## rhombohedral aluminum carbide, +1% biaxial strain in the (0001) plane, other dimensions held
DFT-PBE results
energy relative to the unstrained cell: 3.036 meV/atom
mean in-plane stress, positive in tension: 4.131 GPa

## tetragonal strontium carbide, +2% uniaxial strain along [110], other dimensions held
CHGNet 0.3.0 (machine-learned potential) results
energy relative to the unstrained cell: 1.163 meV/atom
uniaxial stress, positive in tension: 1.022 GPa

## ZB gallium arsenide, -2.4% uniaxial strain along [110]
GFN1-xTB (tight binding) results
energy relative to the unstrained cell: 3.513 meV/atom
uniaxial stress, positive in tension: -2.013 GPa

## tetragonal titanium hydride, +2.25% shear strain between [001] and [110]
PET-OMAD-S (machine-learned potential) results
energy relative to the unstrained cell: 0.312 meV/atom
shear stress: 0.598 GPa

## LaAuGe in P6_3mc, -0.8% uniaxial strain along [0001]
DFT-PBEsol results
energy relative to the unstrained cell: 0.234 meV/atom
uniaxial stress, positive in tension: -0.473 GPa

## α-gallium nitride, -1.5% biaxial strain in the (0001) plane
PET-MAD-S 1.6 (machine-learned potential) results
energy relative to the unstrained cell: 7.036 meV/atom
mean in-plane stress, positive in tension: -6.754 GPa

## rhombohedral barium titanate, +0.5% biaxial strain in the (0001) plane
DFT-r2SCAN results
energy relative to the unstrained cell: 0.476 meV/atom
mean in-plane stress, positive in tension: 1.599 GPa

## delafossite copper aluminum oxide in R-3m, +1.5% uniaxial strain along [11-20]
PET-OMAD-S (machine-learned potential) results
energy relative to the unstrained cell: 1.743 meV/atom
uniaxial stress, positive in tension: 3.697 GPa

## Bi2O2Se (bismuth oxyselenide) in I4/mmm, +2.25% biaxial strain in the (001) plane, other dimensions held
DFT-PBEsol results
energy relative to the unstrained cell: 12.40 meV/atom
mean in-plane stress, positive in tension: 4.855 GPa

## wurtzite SiGe, +3.6% biaxial strain in the (0001) plane, other dimensions held
DFT-PBEsol results
energy relative to the unstrained cell: 32.49 meV/atom
mean in-plane stress, positive in tension: 6.401 GPa

## B2 MgAg in Pm-3m, +2.4% biaxial strain in the (110) plane, other dimensions held
optB88-vdW results
remark: doubtful
energy relative to the unstrained cell: 10.33 meV/atom

## O3-lithium cobalt oxide, +1.5% biaxial strain in the (0001) plane
PET-OMAD-S (machine-learned potential) results
energy relative to the unstrained cell: 4.889 meV/atom
mean in-plane stress, positive in tension: 6.472 GPa

## B2 CoAl in Pm-3m, +2.25% biaxial strain in the (111) plane, other dimensions held
PET-MAD-S 1.6 (machine-learned potential) results
energy relative to the unstrained cell: 14.17 meV/atom
mean in-plane stress, positive in tension: 8.597 GPa

## α-calcium fluoride, +0.5% uniaxial strain along [001]
PBEsol+D3(BJ) results
energy relative to the unstrained cell: 0.139 meV/atom
uniaxial stress, positive in tension: 0.734 GPa

## GaAl2N3 in I4/mmm, +2% uniaxial strain along [100]
PET-OMat-S (machine-learned potential) results
energy relative to the unstrained cell: 4.456 meV/atom
uniaxial stress, positive in tension: 7.992 GPa

## cubic zinc sulfide, +1.5% uniaxial strain along [111], other dimensions held
MACE-MPA-0 (machine-learned potential) results
energy relative to the unstrained cell: 1.853 meV/atom
uniaxial stress, positive in tension: 1.939 GPa

## rhombohedral potassium niobate, -2.25% biaxial strain in the (0001) plane
DFT-PBE results
energy relative to the unstrained cell: 12.01 meV/atom
mean in-plane stress, positive in tension: -6.751 GPa

## BeZnSeTe in R3m, -1% biaxial strain in the (0001) plane
DFT (LDA) results
energy relative to the unstrained cell: 2.027 meV/atom
mean in-plane stress, positive in tension: -1.513 GPa

## antifluorite lithium sulfide in Fm-3m, -2% uniaxial strain along [111]
PET-OMAD-S (machine-learned potential) results
energy relative to the unstrained cell: 1.465 meV/atom
uniaxial stress, positive in tension: -1.587 GPa

## gallium antimonide-I, +2.25% uniaxial strain along [111], other dimensions held
PET-MAD-S 1.6 (machine-learned potential) results
energy relative to the unstrained cell: 4.339 meV/atom
uniaxial stress, positive in tension: 2.110 GPa

## c-boron nitride, -3% uniaxial strain along [110]
PBE+D3(BJ) results
energy relative to the unstrained cell: 16.18 meV/atom
uniaxial stress, positive in tension: -29.84 GPa

## anatase titanium dioxide in I4_1/amd, +3% biaxial strain in the (110) plane
PET-MAD-S 1.6 (machine-learned potential) results
energy relative to the unstrained cell: 13.00 meV/atom
mean in-plane stress, positive in tension: 6.100 GPa

## B2NAs in P-4m2, +1.5% uniaxial strain along [110]
revTPSS results
energy relative to the unstrained cell: 2.082 meV/atom
uniaxial stress, positive in tension: 4.858 GPa

## rhombohedral antimony, -1% uniaxial strain along [1-100]
PBE+D3(BJ) results
energy relative to the unstrained cell: 0.558 meV/atom
uniaxial stress, positive in tension: -0.581 GPa